HSE06 run on Rb7Li5Cd3Mn2Fe2Se14 (space group C2) finished: calculated least direct gap = 2.37 eV
r2SCAN+rVV10 run on hexagonal BiTlSe2 (space group P63/mmc) finished: calculated least direct gap = 0.54 eV
r2SCAN+U run on SrCuMn2O5 (space group P21/m) finished: calculated least direct gap = 1.24 eV
HSE06 run on β-SrCN2 (space group R-3m) finished: calculated least direct gap = 5.36 eV
HSE06 run on tetragonal Tc2OsSr2KO9 (space group I4/mmm) finished: calculated least direct gap = 2.16 eV, density = 6.78 g/cm³, energy above competing phases = 3 meV/atom
r2SCAN+rVV10 run on tetragonal Sc2Mn2S5 (space group I-4) finished: calculated least direct gap = 1.60 eV
r2SCAN run on Ca2Si (space group Fm-3m) finished: calculated least direct gap = 0.78 eV [lab value: Ca2Si (Pnma): band gap 0.9 eV (298 K)]
r2SCAN+U run on BaCo2RuO5 (space group P63mc) finished: calculated least direct gap = 0.46 eV
HSE06 run on orthorhombic RhRa2O5 (space group Pnma) finished: calculated least direct gap = 1.62 eV
HSE06 run on rhombohedral WMn6O12 (space group R-3) finished: calculated least direct gap = 2.49 eV, density = 5.98 g/cm³, energy above competing phases = 59 meV/atom
r2SCANh run on Cu2TiO3 (space group C2/m) finished: calculated least direct gap = 1.63 eV, density = 5.39 g/cm³, energy above competing phases = 65 meV/atom
HSE06 run on trigonal InFe3O6 (space group P-3m1) finished: calculated least direct gap = 2.84 eV